Task: estimate the r²SCAN+U result for Mn$_{3}$O$_{24}$P$_{6}$Sb$_{2}$V (space group R3, No. 146).
Answer: electron effective mass m* 14.00 m₀

Q: What does r²SCAN give for IrO$_{6}$TiY (space group C2/c, No. 15)?
A: The electric field gradient (EFG) V$_{zz}$ at yttrium nuclei is -4.35 ×10²¹ V/m², the EFG asymmetry parameter η at the Y site is 0.54, the electric field gradient (EFG) V$_{zz}$ at titanium nuclei is -2.70 ×10²¹ V/m², the EFG asymmetry parameter η at the Ti site is 0.04, the Ti NQCC (absolute value) is 16.1 MHz and the maximum titanium nuclear quadrupole resonance (NQR) frequency is 3.46 MHz.

Q: What does HSE06 give for sodium octafluorotantalate (Na$_{3}$TaF$_{8}$) (space group C2/c, No. 15)?
A: The calculated E$_{g}$^dir is 7.30 eV, the bandgap calculated with spin–orbit coupling (SOC) is 7.25 eV and the calculated E$_{g}$^dir (with SOC) is 7.29 eV.

Task: estimate the r²SCAN result for CaNi$_{2}$Zn$_{3}$ (space group P6/mmm, No. 191).
Answer: Fermi-level density of states 0.50 per eV per atom

Task: estimate the r²SCAN result for CuMg$_{2}$Ni (space group Fm-3m, No. 225).
Answer: bare intraband plasma frequency ħω_p 7.23 eV, lowest volume plasmon energy E$_{p}$ 13.87 eV, LSPR quality factor −ε′/ε″ (λ = 633 nm) 0.24, solar absorptance α$_{s}$ (opaque) 27 %, daylight transmittance of a 10 nm film 21 % and average imaginary part of the interband relative permittivity (800–2500 nm) 19

Task: estimate the r²SCAN result for ScPdAgIn (space group F-43m).
Answer: reflectivity (450 nm) 32 %, reflectivity (550 nm) 39 %, reflectivity (633 nm) 55 % and reflectivity (650 nm) 59 %

Q: What does r²SCAN+rVV10 give for Na2CaNpCl8 (space group P2/m)?
A: The closest Np–Cl contact distance is 2.59 Å, the closest Ca–Cl contact distance is 2.61 Å and the closest Na–Cl contact distance is 2.66 Å.

Task: estimate the r²SCAN result for MgIrIn4 (space group I4/mcm).
Answer: worst-axis ρ$_{0λ}$ 21.1 ×10⁻¹⁶ Ω m²

Task: estimate the r²SCAN shifted to the HSE06 gap with spin–orbit coupling result for BrCdCs$_{2}$I$_{3}$ (space group Immm, No. 71).
Answer: refractive index n$_{a}$ at 589 nm 1.94, refractive index n$_{b}$ at 589 nm 2.02 and refractive index at 589 nm for light polarized along c 2.03

Task: estimate the r²SCAN shifted to the HSE06 gap result for Pa$_{2}$Se$_{7}$Y$_{2}$ (space group Imm2, No. 44).
Answer: refractive index n$_{a}$ at 589 nm 3.15, refractive index n$_{b}$ at 589 nm 3.52 and refractive index at 589 nm for light polarized along c 3.61

Q: What does HSE06 give for Se$_{3}$TaTeW (space group Pm, No. 6)?
A: The calculated E$_{g}$^dir is 0.64 eV.

Task: estimate the r²SCAN result for AgMgScSn (space group Pmmm, No. 47).
Answer: unscreened plasma frequency 4.85 eV, v$_{F}$,rms 6.62 ×10⁵ m/s, interconnect figure of merit ρλ 15.0 ×10⁻¹⁶ Ω m², minimum unscreened plasma frequency 4.56 eV, largest principal plasma frequency 5.06 eV and ρ × λ (best axis) 14.4 ×10⁻¹⁶ Ω m²

Task: estimate the r²SCAN+rVV10 result for CsNaTlSb (space group R3m).
Answer: electron effective mass in the ab plane 0.34 m₀ and c-axis electron effective mass 0.58 m₀

Task: estimate the r²SCAN result for Sr2PdCu4Si3 (space group P-4m2).
Answer: wavelength of the reflectance dip 480 nm and reflectance at the dip 46 %

Q: What does r²SCAN give for Ag2BiSbSe4 (space group I-4m2)?
A: The colour parameter L* is 80, the a* is 2, the b* value is -4 and the chroma (C*$_{ab}$) is 4.

Q: What does r²SCAN give for BCa$_{3}$N$_{3}$ (space group P4/mmm, No. 123)?
A: The m* of holes parallel to the (001) plane is 0.55 m₀.

Q: What does r²SCAN+rVV10 give for SbTe$_{5}$Y$_{5}$ (space group C2/m, No. 12)?
A: The electric field gradient (EFG) V$_{zz}$ at antimony nuclei is 3.27 ×10²¹ V/m², the EFG asymmetry parameter η at the Sb site is 0.12, the Sb NQCC (absolute value) is 42.9 MHz and the maximum antimony nuclear quadrupole resonance (NQR) frequency is 12.8 MHz.

Task: estimate the r²SCAN shifted to the HSE06 gap result for Ru4O3F9 (space group P1).
Answer: index of refraction at 56° to the b-axis for a wavelength of 589 nm 3.32, index of refraction at 37° to the b-axis for a wavelength of 589 nm 2.97 and refractive index at 589 nm at 21° to the c axis 3.70

Task: estimate the r²SCAN result for C$_{3}$V$_{4}$ (space group Cmmm, No. 65).
Answer: mean V Bader volume 9.3 Å3 and mean C Bader volume 10.6 Å3

Task: estimate the r²SCAN result for Ge$_{6}$Nb$_{2}$Ta (space group C222, No. 21).
Answer: worst-axis ρ$_{0λ}$ 18.8 ×10⁻¹⁶ Ω m²

Task: estimate the HSE06 result for CaCl$_{5}$CsMn (space group C2/c, No. 15).
Answer: calculated E$_{g}$^dir 5.71 eV

Q: What does r²SCAN+rVV10 give for Hg$_{2}$InRbS$_{4}$ (space group I222, No. 23)?
A: The atomic volume is 27.8 Å3/atom.

Q: What does r²SCAN give for GaIn$_{4}$Mg (space group Pmmm, No. 47)?
A: The formation enthalpy is -0.02 eV/atom.

Task: estimate the r²SCAN result for Ba$_{2}$Cd$_{2}$Cu$_{2}$S$_{5}$ (space group C2/m, No. 12).
Answer: Bader partial charge averaged over Ba sites 1.49 e, Bader partial charge averaged over Cu sites 0.40 e, Bader partial charge averaged over Cd sites 0.91 e and Bader partial charge averaged over S sites -1.12 e